Calculations on an Au_Pt center (site 1 of 4) in AgPt9V2 in P4/mmm (substitution level 1/18) with DFT (r2SCAN) yield a substitution energy E_sub of 0.0 eV.
Calculations on an Y_Mo center in rhombohedral MoS2 (substitution level 1/12) with vdW-DF2 (remark: doubtful: it includes the strain energy of another functional's geometry) yield a substitution energy E_sub of -0.4 eV.
Calculations on Ag substituting for Cd (site 1 of 3) in MgCd3Hg2Te6 in P3m1 (1 in 9) with DFT (PBEsol) yield a substitution energy E_sub of 1.1 eV.
Calculations on a Pb_Ta center (site 2 of 2) in 6R-TaSe2 (substitution level 1/8) with rMS-RPBEl (remark: doubtful: it includes the strain energy of another functional's geometry) yield a substitution energy E_sub of 3.7 eV.
With DFT (LDA), we obtain for a W_Mo center (next to 4 S and 2 Se) in ReMo3S4Se4 in Imm2 (substitution level 1/6) (remark: doubtful: it includes the strain energy of another functional's geometry) a substitution energy E_sub of 0.3 eV.
With MACE-MPA-0 (machine-learned potential), we obtain for Re substituting for Si in FeSi2 in P4/mmm (1 in 16) a substitution energy E_sub of 1.4 eV.
With r²SCAN+SOC, we obtain for a Sb_Ge center in GeSi6C in Amm2 (substitution level 1/4) a substitution energy E_sub of 0.9 eV.
Calculations on a Sn_Al center in AlGaSrS4 in P4/nbm (substitution level 1/4) with DFT (LDA) (remark: doubtful: it includes the strain energy of another functional's geometry) yield a substitution energy E_sub of 3.5 eV.
Calculations on a P_O center (site 3 of 3) in AuAgBa4O6 in Cmcm (substitution level 1/12) with vdW-DF-cx (remark: doubtful: it includes the strain energy of another functional's geometry) yield a substitution energy E_sub of 4.7 eV.
With hybrid DFT (HSE06), we obtain for a Sc_Y center in Y2BaS3 in P-3m1 (substitution level 1/8) a substitution energy E_sub of 0.6 eV.
Calculations on a S_O center (6-fold site) in K3NO3 in I4cm (substitution level 1/12) with SevenNet-l3i5 (machine-learned potential) yield a substitution energy E_sub of 0.4 eV.
With DFT (LDA), we obtain for a C_B center in Mg2B in C2/m (substitution level 1/18) (remark: doubtful: it includes the strain energy of another functional's geometry) a substitution energy E_sub of 0.8 eV.
With rev-vdW-DF2, we obtain for a Br_N center in MnN in Fm-3m (substitution level 1/16) (remark: not the ground state; doubtful: it includes the strain energy of another functional's geometry) a substitution energy E_sub of 4.6 eV.
Calculations on a Mn_Pd center (10-fold site) in a sheet of SnPd5Se2 (substitution level 1/20) with DFT (r2SCAN) yield a substitution energy E_sub of -0.5 eV.
Calculations on P substituting for N in LaIr2B2N in I4/mmm (1 in 5) with DFT (PBEsol) yield a substitution energy E_sub of 2.1 eV.
With hybrid DFT (HSE06), we obtain for a Se_P center (4-fold site) in AlCa3Na3P4 in P63mc (substitution level 1/16) (remark: doubtful: it includes the strain energy of another functional's geometry) a substitution energy E_sub of -0.2 eV.
Calculations on a Bi_Hf center in Th3P4-type Hf3N4 (substitution level 1/12) with r²SCAN+rVV10 (remark: doubtful: it includes the strain energy of another functional's geometry) yield a substitution energy E_sub of 8.5 eV.
With hybrid DFT (HSE06), we obtain for Mo substituting for Ti (site 2 of 4) in Ti7CuAl6 in P2/m (1 in 14) (remark: doubtful: it includes the strain energy of another functional's geometry) a substitution energy E_sub of 0.3 eV.
With PET-OMat-S (machine-learned potential), we obtain for a Mg_Ag center in Al7AgCa2 in P4mm (substitution level 1/4) a substitution energy E_sub of 0.9 eV.
Calculations on an As_Ge center in Cu2Au3Ge in P4/mmm (substitution level 1/4) with r²SCAN+SOC (remark: doubtful) yield a substitution energy E_sub of 0.2 eV.
With PET-OMAD-S (machine-learned potential), we obtain for a Zn_Ge center (4-fold site) in IrTi2Ge2 in C2/m (substitution level 1/12) a substitution energy E_sub of 0.7 eV.
With hybrid DFT (HSE06), we obtain for a Ti_Ta center (site 2 of 3) in VNb2Ta3C6 in P3m1 (substitution level 1/12) (remark: doubtful: the cells may differ in a second way, such as a distortion that only some of them made, so their differences needn't come from the stated change) a substitution energy E_sub of -1.0 eV.
Calculations on a Mg_Sc center in Pt2Hf2Sc in P4/mbm (substitution level 1/6) with DFT (PBEsol) yield a substitution energy E_sub of 0.2 eV.
With DFT (PBEsol), we obtain for a Ge_N center in MnCN2 in R-3m (substitution level 1/16) a substitution energy E_sub of 4.2 eV.